DFT results

ScCr2Ge2 (I4/mmm) (-1.5% biaxial strain in the (001) plane) was studied in r2SCAN meta-GGA, where its lattice parameter a equals 3.850 Å, its lattice parameter c equals 11.12 Å, its crystal density equals 5.930 g/cc, its mean NN distance equals 2.547 Å, its minimum distance from Sc to its nearest neighbors equals 2.973 Å and its largest Sc–ligand distance in the first coordination shell equals 3.381 Å.
Within GGA-PBEsol, orthorhombic Fe2 Mn3 Ni2 (Imm2) (at 15 GPa) (remark: doubtful) is found to have a lattice parameter a of 2.374 Å, a lattice parameter b of 3.458 Å, a lattice parameter c of 16.76 Å, a crystal density of 9.508 g/cc, a mean NN distance of 2.371 Å and a minimum distance from Ni to its nearest neighbors of 2.364 Å.